At the r2SCAN level, W_Hf in ferroelectric orthorhombic HfO2 (net spin moment: 0 μB for charge +2, 1 μB for charge +1) (remark: such energies were too low in their lab check) shows an Eem for electron capture at q = +2 (vertical, if radiative) of 1.66 eV, an E_abs for electron photoemission to the conduction band from q = +1 (vertical) of 3.44 eV, a photon energy of vertical emission on hole capture at charge +1, if radiative of 1.50 eV and a vertical optical transition energy for hole ionization at q = +2 of 3.28 eV.

At the harmonic transition-state theory on r2SCAN+rVV10//rev-vdW-DF2 level, the bond scission of adsorbed CH3CH2CH2CH that gives CH3CH2CH2C* and H* on iridium (100) (remark: the same calculation in rev-vdW-DF2 missed its lab check on barriers) shows a log10 of the forward rate coefficient in s⁻¹ at 200 °C of 12.9, a log10 of the forward rate coefficient in s⁻¹ at 300 °C of 12.9, a log10 of the forward rate coefficient in s⁻¹ at 400 °C of 12.8 and a common logarithm of the rate constant of the back reaction in s⁻¹ per site, at 300 °C and unit coverages of 3.3.

According to LAK ΔSCF on r2SCAN geometries, a Ga atom (neighbours O at 1.83, 1.85, 1.85 and 1.87 Å; nearest metal Ga at 3.02 Å; 2.35 Å from the defect) at interstitial H (charge +1; as a hydroxyl; nearest metals Ga at 2.4 Å, Zn at 2.5 Å, Ga at 3.2 Å, Ga at 3.3 Å and In at 3.4 Å) in amorphous InGaZnO4 (cooled at 270 K/ps) (remark: not checked against measurements; a learned potential made the glass; without the cell's charged background, about 0.2 eV higher per unit of positive charge) has a XPS chemical shift ΔEb of the Ga 2p level relative to its mean in the defect-free film of 0.47 eV.

At the RPBE level, Pd occupying Cu sites at the (211) twin boundary of θ-CuAl2 (area per solute atom of 0.74 nm²) (remark: not checked against measurements) shows a ΔW_sep per solute atom (Rice-Wang), as-cleaved solute site, negative for embrittlement of 0.05 eV.

According to r2SCAN+rVV10, the reaction O-Al(NMe2)2* + NH3 → O-Al(NH2)(NMe2)* + HNMe2 (co-reactant's ligand exchange; following O-H* + Al(NMe2)3 → O-Al(NMe2)2* + HNMe2; the grafted Al is bonded to one O and one OH of the surface) on (101) face of α-cristobalite (SiO2) bearing 4.9 single silanols (≡Si–OH) per square nanometre (cell area 1.63 nm²) (remark: includes a rearrangement of the surface) has a zero-point energy correction to the adsorption energy before reaction of 0.15 eV.

According to r2SCAN, an O atom (bonded to 3 In and 1 Ga; 3.99 Å from the defect) at an O vacancy holding two H (charge 0; as two H on metals; the missing O was bonded to 3 Ga; nearest metals Ga at 1.9 Å, Ga at 2.3 Å, Ga at 2.4 Å, Ga at 2.9 Å and Ga at 3.0 Å) in amorphous In-Ga oxide (In:Ga = 1:2) (remark: such values missed their lab check; a learned potential made the glass) has a ¹⁷O C_Q of 4.48 MHz and an asymmetry parameter of the nuclear quadrupole interaction of 0.28.

At the ωB97M-V//r2SCAN+rVV10 level, the reaction O-H* + AlMe3 → O-AlMe2* + CH4 (first ligand exchange) on GaN(0001) with three quarters of the topmost Ga atoms bearing OH and the remaining quarter bearing H2O (1.05 nm² supercell) (remark: r2SCAN+rVV10 missed its lab check on barriers; other bonds change too; the polar slab has an unscreened field) shows an energy barrier measured from the adsorbed state of 0.45 eV.

According to HSE06, Y–Ce co-doped polar o-phase HfO2 (Pca2_1) with Y on 6.25% and Ce on 3.12% of cation sites, compensated by vacancies on 1.56% of O sites (σ = 0, Hf29Y2CeO63 SQS (one configuration), monodomain, direction 1 = longest axis, direction 3 = +P defined from the fluorite structure) (remark: not checked against measurements) has a piezo coefficient d33 of -1.6 pm/V, a piezo coefficient d31 of -3.2 pm/V, a piezo coefficient d32 of -1.7 pm/V, a piezo coefficient d15 of -2.9 pm/V, a piezo coefficient d24 of 6.0 pm/V and an effective piezoelectric coefficient d33,f of a clamped film along c of -3.00 pm/V.

According to PBEsol, Br_i diffusion in zircon-type O4SiZr (path: the lowest for long-range travel along one line, charge +1) (remark: not checked against measurements) has a migration barrier Em of 0.32 eV.

According to HSE06 on r2SCAN+rVV10 geometries, polar orthorhombic (Pca21) HfO2 with Sr on 3.12% of the cation sites and Nb on 6.25% of the cation sites (stress-free, one quasi-random Hf29Nb2SrO64 cell, lowest unconstrained path found for polarization reversal in 32 formula units) (remark: not checked against measurements) has a polarization switching barrier of 65.5 meV per formula unit.

At the r2SCAN level, titanium on Ru sites in the RuAl(110) / N-terminated TiN(111) coincidence interface (one solute atom per 1.64 nm², with TiN strained 1.7% and -1.2% to fit a 13:21 surface-cell match at 11.3° rotation) (remark: this method missed its lab check; an idealized interface, with no sites tried inside the TiN; the host has moments that may be an artifact) shows a Rice-Wang change in work of separation per solute atom, solute on the TiN fracture surface (negative if embrittling) of -0.89 eV and an areal change in work of separation caused by the solute (negative if embrittling), solute on the TiN fracture surface of -0.09 J/m^2.

According to binary-encounter-Bethe (BEB) theory on G0W0 levels//ωB97X-D3(BJ), gaseous Si2Me6 (name: hexamethyldisilane) (remark: not checked against measurements) has an ionization rate constant Kiz for Maxwellian electrons at Te = 2 eV of 7e-16 m³/s, an ionization rate constant Kiz for Maxwellian electrons at Te = 3 eV of 5.7e-15 m³/s, an ionization rate constant Kiz for Maxwellian electrons at Te = 5 eV of 3.8e-14 m³/s and an ionization rate constant Kiz for Maxwellian electrons at Te = 10 eV of 2e-13 m³/s.